{"formula": "monoclinic HfO2", "sg": "P21/c", "case": "Ca on Hf's site next to interstitial Li, charge 0, spin 1/2, about C1 symmetry, nucleus: Li with 4 O at 1.88 to 1.99 Å, 1 Ca at 2.34 Å and 1 Hf at 2.61 Å, part of the defect, 3.93 Å from the atom with the most spin", "xc": "PBEsol on HSE06 geometries", "remark": "this charge is never the stable one", "isotropic ⁷Li hyperfine coupling a [MHz]": -0.20, "axial ⁷Li hyperfine coupling b (A∥ = a + 2b) [MHz]": 0.30, "quadrupole coupling eQVzz/h of ⁷Li [MHz]": -0.42, "net spin on the atom (in its Voronoi cell) [electrons]": 0.000}
{"formula": "monoclinic Ga2O3", "case": "F_O-Li_Ga complex, charge +2, spin 3/2, on the Ga site with 4 O at a mean 1.84 Å and the O site with 4 Ga at a mean 2.01 Å, about Cs symmetry, nucleus: Li with 1 F at 1.79 Å and 3 O at 1.88 to 1.89 Å, part of the defect, 1.88 Å from the atom with the most spin", "xc": "r2SCAN on HSE06 geometries", "remark": "the ground state is unsure", "isotropic ⁷Li hyperfine coupling a [MHz]": -3.45, "axial ⁷Li hyperfine coupling b (A∥ = a + 2b) [MHz]": -0.77, "quadrupole coupling eQVzz/h of ⁷Li [MHz]": -0.07, "net spin on the atom (in its Voronoi cell) [electrons]": -0.009}
{"formula": "InGaZnO4", "sg": "P2/m", "case": "Hf on In's site next to Li on Zn's site, Ga and Zn ordered in rows, charge +1, spin 1/2, on the In site with 6 O at a mean 2.19 Å, about C1 symmetry, nucleus: Li with 5 O at 1.93 to 2.23 Å, part of the defect, 2.14 Å from the atom with the most spin", "xc": "HSE06", "isotropic ⁷Li hyperfine coupling a [MHz]": -2.15, "axial ⁷Li hyperfine coupling b (A∥ = a + 2b) [MHz]": 2.14, "quadrupole coupling eQVzz/h of ⁷Li [MHz]": -0.12, "net spin on the atom (in its Voronoi cell) [electrons]": -0.004, "net p spin on the atom (in its PAW sphere) [electrons]": -0.001}
{"formula": "alpha-quartz SiO2", "sg": "P3221, #154", "case": "B_Si-Li_i complex, charge -1, spin 1/2, about C1 symmetry, nucleus: Li with 3 O at 1.86 to 2.09 Å, 1 B at 2.42 Å and 1 Si at 2.60 Å, part of the defect, 2.6 Å from the atom with the most spin", "xc": "HSE06", "remark": "this charge is never the stable one", "isotropic ⁷Li hyperfine coupling a [MHz]": 45.4, "axial ⁷Li hyperfine coupling b (A∥ = a + 2b) [MHz]": 4.15, "quadrupole coupling eQVzz/h of ⁷Li [MHz]": 0.15, "net spin on the atom (in its Voronoi cell) [electrons]": 0.187, "net s spin on the atom (in its PAW sphere) [electrons]": 0.006, "net p spin on the atom (in its PAW sphere) [electrons]": 0.010}